First-principles data

Formula; Space group; Case; Method; Calculated band gap [eV]
ordered Mg0.5Zn1.5Cu; No. 65; -; WC; 0.0
PbCdO3; No. 148; on the lattice of CdSnO3; PBE0; 2.1
SrCu2Te2; I4/mmm; -; r2SCAN+D3(BJ); 0.7
Si2C3; I-4m2; at 5 GPa; HSE06; 2.1
SnSi2; I41/amd; +0.8% biaxial strain in the (110) plane; HSE06; 0.6
Pd9V2Ta; No. 164; -; PBEsol; 0.0
copper metavanadate; No. 2; -; TPSSh; 2.2
In5N4Sb; No. 82; -; HSE06; 0.2